Relaxed structures from a DFT study of a single Ru adatom at an A step (with a square microfacet), with Ni in every third site of its edge, of Ru(0001)

They can include metastable forms and reference structures, such as a clean host or a free molecule. Learned potentials proposed many of the starting structures, and made any amorphous part.

A clean slab (NiRu107, net moment 3.4 μB), relaxed in r2SCAN+rVV10 with the first 54 atoms held:
108
Lattice="8.0898 0 0 0 19.1606 0 0 0 24.5" pbc="T T F"
Ru 0 9.274 2
Ru 2.697 9.274 2
Ru 5.393 9.274 2
Ru 1.348 0.453 2.173
Ru 4.045 0.453 2.173
Ru 6.742 0.453 2.173
Ru 1.348 11.552 2.518
Ru 4.045 11.552 2.518
Ru 6.742 11.552 2.518
Ru 0 2.73 2.691
Ru 2.697 2.73 2.691
Ru 5.393 2.73 2.691
Ru 0 13.829 3.037
Ru 2.697 13.829 3.037
Ru 5.393 13.829 3.037
Ru 1.348 5.007 3.21
Ru 4.045 5.007 3.21
Ru 6.742 5.007 3.21
Ru 1.348 16.106 3.555
Ru 4.045 16.106 3.555
Ru 6.742 16.106 3.555
Ru 0 7.284 3.728
Ru 2.697 7.284 3.728
Ru 5.393 7.284 3.728
Ru 0 18.383 4.073
Ru 2.697 18.383 4.073
Ru 5.393 18.383 4.073
Ru 1.348 9.561 4.246
Ru 4.045 9.561 4.246
Ru 6.742 9.561 4.246
Ru 1.348 1.499 4.592
Ru 4.045 1.499 4.592
Ru 6.742 1.499 4.592
Ru 0 11.838 4.765
Ru 2.697 11.838 4.765
Ru 5.393 11.838 4.765
Ru 0 3.776 5.11
Ru 2.697 3.776 5.11
Ru 5.393 3.776 5.11
Ru 1.348 14.116 5.283
Ru 4.045 14.116 5.283
Ru 6.742 14.116 5.283
Ru 1.348 6.053 5.629
Ru 4.045 6.053 5.629
Ru 6.742 6.053 5.629
Ru 0 16.393 5.801
Ru 2.697 16.393 5.801
Ru 5.393 16.393 5.801
Ru 0 8.33 6.147
Ru 2.697 8.33 6.147
Ru 5.393 8.33 6.147
Ru 1.348 18.67 6.32
Ru 4.045 18.67 6.32
Ru 6.742 18.67 6.32
Ru 1.348 10.618 6.663
Ru 4.045 10.618 6.663
Ru 6.742 10.619 6.662
Ru 2.697 1.807 6.846
Ru 5.395 1.805 6.836
Ru 8.088 1.805 6.836
Ru 0.001 12.896 7.181
Ru 2.697 12.896 7.178
Ru 5.392 12.896 7.181
Ru 1.347 4.067 7.357
Ru 4.046 4.067 7.357
Ru 6.742 4.064 7.354
Ru 1.348 15.169 7.711
Ru 4.045 15.169 7.711
Ru 6.742 15.175 7.717
Ru 0.001 6.342 7.881
Ru 2.697 6.341 7.882
Ru 5.392 6.342 7.881
Ru -0.001 17.434 8.204
Ru 2.697 17.441 8.195
Ru 5.394 17.434 8.204
Ru 1.348 8.614 8.388
Ru 4.045 8.614 8.388
Ru 6.742 8.614 8.388
Ru 1.36 0.575 8.721
Ru 4.033 0.575 8.721
Ru 6.742 0.554 8.722
Ru 0 10.934 8.941
Ru 2.697 10.931 8.939
Ru 5.393 10.934 8.941
Ru 2.697 2.865 9.249
Ru 5.394 2.875 9.261
Ru 8.089 2.875 9.261
Ru 1.351 13.191 9.366
Ru 4.042 13.191 9.366
Ru 6.742 13.177 9.361
Ru 1.345 5.109 9.706
Ru 4.048 5.109 9.706
Ru 6.742 5.107 9.703
Ru 2.697 15.445 9.871
Ru 0.008 15.469 9.875
Ru 5.385 15.469 9.875
Ru 0.002 7.428 10.209
Ru 2.697 7.429 10.212
Ru 5.391 7.428 10.209
Ru 1.335 17.751 10.373
Ru 4.059 17.751 10.373
Ru 6.742 17.77 10.376
Ru 1.349 9.586 10.686
Ru 4.045 9.586 10.686
Ru 6.742 9.585 10.687
Ni 2.697 0.701 10.781
Ru 0.006 0.756 10.835
Ru 5.388 0.756 10.835

A clean slab (NiRu107), relaxed in PBEsol with the first 54 atoms held:
108
Lattice="8.0733 0 0 0 19.1215 0 0 0 24.45" pbc="T T F"
Ru 0 9.256 1.996
Ru 2.691 9.256 1.996
Ru 5.382 9.256 1.996
Ru 1.346 0.452 2.168
Ru 4.037 0.452 2.168
Ru 6.728 0.452 2.168
Ru 1.346 11.528 2.513
Ru 4.037 11.528 2.513
Ru 6.728 11.528 2.513
Ru 0 2.725 2.686
Ru 2.691 2.725 2.686
Ru 5.382 2.725 2.686
Ru 0 13.8 3.03
Ru 2.691 13.8 3.03
Ru 5.382 13.8 3.03
Ru 1.346 4.997 3.203
Ru 4.037 4.997 3.203
Ru 6.728 4.997 3.203
Ru 1.346 16.073 3.548
Ru 4.037 16.073 3.548
Ru 6.728 16.073 3.548
Ru 0 7.269 3.72
Ru 2.691 7.269 3.72
Ru 5.382 7.269 3.72
Ru 0 18.345 4.065
Ru 2.691 18.345 4.065
Ru 5.382 18.345 4.065
Ru 1.346 9.542 4.238
Ru 4.037 9.542 4.238
Ru 6.728 9.542 4.238
Ru 1.346 1.496 4.582
Ru 4.037 1.496 4.582
Ru 6.728 1.496 4.582
Ru 0 11.814 4.755
Ru 2.691 11.814 4.755
Ru 5.382 11.814 4.755
Ru 0 3.769 5.1
Ru 2.691 3.769 5.1
Ru 5.382 3.769 5.1
Ru 1.346 14.087 5.272
Ru 4.037 14.087 5.272
Ru 6.728 14.087 5.272
Ru 1.346 6.041 5.617
Ru 4.037 6.041 5.617
Ru 6.728 6.041 5.617
Ru 0 16.359 5.79
Ru 2.691 16.359 5.79
Ru 5.382 16.359 5.79
Ru 0 8.313 6.135
Ru 2.691 8.313 6.135
Ru 5.382 8.313 6.135
Ru 1.346 18.632 6.307
Ru 4.037 18.632 6.307
Ru 6.728 18.632 6.307
Ru 1.345 10.595 6.648
Ru 4.037 10.595 6.648
Ru 6.728 10.596 6.647
Ru 2.691 1.801 6.832
Ru 5.384 1.8 6.823
Ru 8.071 1.8 6.823
Ru 0.001 12.868 7.169
Ru 2.691 12.868 7.166
Ru 5.382 12.868 7.169
Ru 1.345 4.058 7.344
Ru 4.037 4.058 7.344
Ru 6.728 4.055 7.342
Ru 1.346 15.136 7.695
Ru 4.037 15.136 7.695
Ru 6.728 15.141 7.7
Ru 0.001 6.327 7.866
Ru 2.691 6.325 7.868
Ru 5.381 6.327 7.866
Ru 0 17.398 8.188
Ru 2.691 17.406 8.18
Ru 5.382 17.398 8.188
Ru 1.346 8.595 8.372
Ru 4.037 8.595 8.372
Ru 6.728 8.596 8.372
Ru 1.356 0.573 8.704
Ru 4.027 0.573 8.704
Ru 6.728 0.552 8.703
Ru 0.001 10.909 8.923
Ru 2.691 10.905 8.92
Ru 5.382 10.909 8.923
Ru -0.001 2.865 9.246
Ru 2.691 2.855 9.233
Ru 5.383 2.865 9.246
Ru 6.728 13.151 9.348
Ru 1.349 13.167 9.352
Ru 4.034 13.167 9.352
Ru 1.343 5.099 9.689
Ru 4.039 5.099 9.689
Ru 6.728 5.098 9.686
Ru 0.008 15.434 9.856
Ru 2.691 15.413 9.853
Ru 5.374 15.434 9.856
Ru 0.002 7.407 10.191
Ru 2.691 7.409 10.193
Ru 5.38 7.407 10.191
Ru 1.331 17.712 10.353
Ru 4.051 17.712 10.353
Ru 6.728 17.727 10.355
Ru 1.346 9.562 10.665
Ru 4.036 9.562 10.665
Ru 6.728 9.561 10.666
Ru 0 0.747 10.812
Ni 2.691 0.693 10.763
Ru 5.382 0.747 10.812

A clean slab (NiRu107), relaxed in RPBE with the first 54 atoms held:
108
Lattice="8.2032 0 0 0 19.4292 0 0 0 24.8435" pbc="T T F"
Ru 0 9.405 2.028
Ru 2.734 9.405 2.028
Ru 5.469 9.405 2.028
Ru 1.367 0.46 2.203
Ru 4.102 0.46 2.203
Ru 6.836 0.46 2.203
Ru 1.367 11.714 2.554
Ru 4.102 11.714 2.554
Ru 6.836 11.714 2.554
Ru 0 2.769 2.729
Ru 2.734 2.769 2.729
Ru 5.469 2.769 2.729
Ru 0 14.023 3.079
Ru 2.734 14.023 3.079
Ru 5.469 14.023 3.079
Ru 1.367 5.077 3.255
Ru 4.102 5.077 3.255
Ru 6.836 5.077 3.255
Ru 1.367 16.331 3.605
Ru 4.102 16.331 3.605
Ru 6.836 16.331 3.605
Ru 0 7.386 3.78
Ru 2.734 7.386 3.78
Ru 5.469 7.386 3.78
Ru 0 18.64 4.131
Ru 2.734 18.64 4.131
Ru 5.469 18.64 4.131
Ru 1.367 9.695 4.306
Ru 4.102 9.695 4.306
Ru 6.836 9.695 4.306
Ru 1.367 1.52 4.656
Ru 4.102 1.52 4.656
Ru 6.836 1.52 4.656
Ru 0 12.005 4.832
Ru 2.734 12.005 4.832
Ru 5.469 12.005 4.832
Ru 0 3.829 5.182
Ru 2.734 3.829 5.182
Ru 5.469 3.829 5.182
Ru 1.367 14.313 5.357
Ru 4.102 14.313 5.357
Ru 6.836 14.313 5.357
Ru 1.367 6.138 5.707
Ru 4.102 6.138 5.707
Ru 6.836 6.138 5.707
Ru 0 16.622 5.883
Ru 2.734 16.622 5.883
Ru 5.469 16.622 5.883
Ru 0 8.447 6.233
Ru 2.734 8.447 6.233
Ru 5.469 8.447 6.233
Ru 1.367 18.931 6.408
Ru 4.102 18.931 6.408
Ru 6.836 18.931 6.408
Ru 1.367 10.766 6.753
Ru 4.102 10.766 6.753
Ru 6.836 10.767 6.752
Ru 2.734 1.829 6.94
Ru 5.471 1.829 6.931
Ru 8.201 1.829 6.931
Ru 0.001 13.075 7.282
Ru 2.734 13.075 7.279
Ru 5.468 13.075 7.282
Ru 1.366 4.125 7.458
Ru 4.103 4.125 7.458
Ru 6.836 4.121 7.458
Ru 1.367 15.382 7.818
Ru 4.101 15.382 7.818
Ru 6.836 15.387 7.823
Ru 0.001 6.43 7.991
Ru 2.734 6.429 7.993
Ru 5.468 6.43 7.991
Ru 0 17.678 8.317
Ru 2.734 17.687 8.311
Ru 5.469 17.678 8.317
Ru 1.367 8.734 8.506
Ru 4.102 8.734 8.506
Ru 6.836 8.734 8.506
Ru 1.378 0.585 8.847
Ru 4.091 0.585 8.847
Ru 6.836 0.562 8.844
Ru 0.001 11.085 9.063
Ru 2.734 11.081 9.059
Ru 5.468 11.085 9.063
Ru 0 2.913 9.384
Ru 2.734 2.907 9.369
Ru 5.469 2.913 9.384
Ru 1.371 13.378 9.493
Ru 4.098 13.378 9.493
Ru 6.836 13.362 9.489
Ru 1.364 5.181 9.838
Ru 4.105 5.181 9.838
Ru 6.836 5.179 9.835
Ru 0.009 15.685 10.009
Ru 2.734 15.66 10.006
Ru 5.46 15.685 10.009
Ru 0.002 7.531 10.351
Ru 2.734 7.533 10.353
Ru 5.467 7.531 10.351
Ru 1.35 17.996 10.515
Ru 4.119 17.996 10.515
Ru 6.836 18.014 10.516
Ru 1.367 9.717 10.836
Ru 4.101 9.717 10.836
Ru 6.836 9.716 10.836
Ni 2.734 0.709 10.954
Ru 5.472 0.754 10.991
Ru 8.2 0.754 10.991
